First-principles data

Zr4P3S (space group R-3m, No. 166); OFR2; density of states N(E) averaged over approximately E_F ± 0.4 eV: 0.463 states/eV per atom
In6N2P3Sb (space group Pm, No. 6), Se-on-P substitution (Se_P) (site 3 of 3), 1 in 6; DFT-LDA; density of states N(E) averaged over approximately E_F ± 0.4 eV: 0.157 states/eV per atom
RuPt4NiGe4 (space group Amm2, No. 38), neutral Pt-site vacancy (V_Pt) (site 2 of 2), 30-atom cell; HSE06 hybrid DFT; density of states N(E) averaged over approximately E_F ± 0.4 eV: 0.354 states/eV per atom
Sr2MgRh4Ge3 (space group P-4m2, No. 115); HSE06 hybrid DFT; density of states N(E) averaged over approximately E_F ± 0.4 eV: 0.330 states/eV per atom
TaNb3C2N2 (space group P-6m2), neutral C interstitial, 32-atom cell; HSEsol+SOC; density of states N(E) averaged over approximately E_F ± 0.4 eV: 0.230 states/eV per atom
YbRhIn5 (space group P4/mmm, No. 123); HSE06 hybrid DFT (remark: doubtful); density of states N(E) averaged over approximately E_F ± 0.4 eV: 0.327 states/eV per atom
Y2NiGe6 (space group Pm, No. 6), Hf-on-Y substitution (Hf_Y) (10-fold site), 1 in 8; r2SCAN meta-GGA; density of states N(E) averaged over approximately E_F ± 0.4 eV: 0.242 states/eV per atom
D022 TaAl3 (space group I4/mmm), Ag substituting for Ta, 1 in 9; HSEsol+SOC; density of states N(E) averaged over approximately E_F ± 0.4 eV: 0.162 states/eV per atom
NiPt2Ag5 (space group Cmmm, No. 65); DFT-LDA; density of states N(E) averaged over approximately E_F ± 0.4 eV: 0.888 states/eV per atom; largest on-site spin moment: 0.000 μ_B
Sc2TiInO (space group P4/mmm), W substituting for Ti, 1 in 6; DFT (PBEsol); density of states N(E) averaged over approximately E_F ± 0.4 eV: 0.743 states/eV per atom; spin polarization P close to the Fermi level: -0.12 %; net magnetic moment of the simulation cell (spin only): 0.973 μ_B; largest on-site spin moment: 0.416 μ_B
HfNi2Cu (space group I4/mmm, No. 139), Sc-on-Hf substitution (Sc_Hf), 1 in 8; r2SCAN meta-GGA; density of states N(E) averaged over approximately E_F ± 0.4 eV: 0.398 states/eV per atom
Tl2CrFI3 (space group Immm, No. 71); DFT (PBEsol); density of states N(E) averaged over approximately E_F ± 0.4 eV: 0.213 states/eV per atom; spin polarization P close to the Fermi level: 91.03 %; largest on-site spin moment: 3.213 μ_B
MAX-phase Ti2GaN, In-on-Ti substitution (In_Ti), 25% In; r²SCAN+D3(BJ)-ATM; density of states N(E) averaged over approximately E_F ± 0.4 eV: 0.386 states/eV per atom
Ti2Co (space group Fd-3m, No. 227); vdW-DF2; density of states N(E) averaged over approximately E_F ± 0.4 eV: 1.321 states/eV per atom
Ti17AlS18 (space group R3m, No. 160); HSE06 hybrid DFT; density of states N(E) averaged over approximately E_F ± 0.4 eV: 0.178 states/eV per atom
Ir3Zn2 (space group R-3m, No. 166), Au-on-Zn substitution (Au_Zn), 1 in 14; r²SCAN+SOC; density of states N(E) averaged over approximately E_F ± 0.4 eV: 0.646 states/eV per atom
Ag3In4Sn (space group P3m1), Pb substituting for In (next to 3 Ag and 9 In), 1 in 16; HSE06 hybrid DFT (remark: doubtful); density of states N(E) averaged over approximately E_F ± 0.4 eV: 0.332 states/eV per atom
WRu3CoSi5 (space group P4mm, No. 99), Fe-on-Ru substitution (Fe_Ru) (next to 1 Co, 4 Ru, 8 Si and 1 W), 1 in 12; HISS; density of states N(E) averaged over approximately E_F ± 0.4 eV: 0.320 states/eV per atom
YCu3Al2 (space group P6/mmm, No. 191); r2SCAN meta-GGA; density of states N(E) averaged over approximately E_F ± 0.4 eV: 0.421 states/eV per atom
L12 Ni3Fe (space group Pm-3m, No. 221), Hf-on-Fe substitution (Hf_Fe), 1 in 8; HSE06 hybrid DFT; density of states N(E) averaged over approximately E_F ± 0.4 eV: 0.220 states/eV per atom; spin polarization P close to the Fermi level: -8.43 %; net magnetic moment of the simulation cell (spin only): 39.18 μ_B; largest on-site spin moment: 3.560 μ_B
Ti2CdC (space group P63/mmc, No. 194), neutral Cd-site vacancy (V_Cd), 32-atom cell; DFT (PBEsol); density of states N(E) averaged over approximately E_F ± 0.4 eV: 0.689 states/eV per atom
YbCdGe (space group P31m, No. 157), neutral Yb-on-Cd antisite defect (Yb_Cd), 27-atom cell; HSE06 hybrid DFT (remark: doubtful); density of states N(E) averaged over approximately E_F ± 0.4 eV: 0.085 states/eV per atom
NiCuIn3 (space group P3m1, No. 156), neutral Cu-on-Ni antisite defect (Cu_Ni), 30-atom cell; optPBE-vdW; density of states N(E) averaged over approximately E_F ± 0.4 eV: 0.296 states/eV per atom
V3GaN (space group Cmcm, No. 63); r2SCAN meta-GGA; density of states N(E) averaged over approximately E_F ± 0.4 eV: 0.705 states/eV per atom